Calculated properties

DD-PBE0 on HSE06 geometries gives Ga on Zr's site next to N on O's site in monoclinic ZrO2 [P21/c] (charge +1, spin 1/2, on the O site with 3 Zr at a mean 2.09 Å, about C1 symmetry, nucleus: Zr with 6 O at 2.03 to 2.30 Å and 1 N at 2.23 Å, 2.23 Å from the atom with the most spin) (remark: this charge is never the stable one; the isotropic part lacks core polarization) a ⁹¹Zr anisotropic hyperfine coupling constant b (A∥ = a + 2b) of 0.48 MHz.
r2SCAN on HSE06 geometries predicts that Hf-site W adjacent to Hf-site Ga (WHf–GaHf) in hafnium zirconate (HfZrO$_{4}$) [Pc] (polar orthorhombic phase, Hf and Zr in alternate (001) planes, charge -1, spin 1, about C1 symmetry, nucleus: Zr with 7 O at 2.02 to 2.31 Å, 3.41 Å from the atom with the most spin) (remark: hardly checked against measurements for such a metal; the isotropic part lacks core polarization; in a test radical the isotropic part was over 25% off the all-electron value) has a ⁹¹Zr anisotropic hyperfine coupling constant b (A∥ = a + 2b) of 0.23 MHz.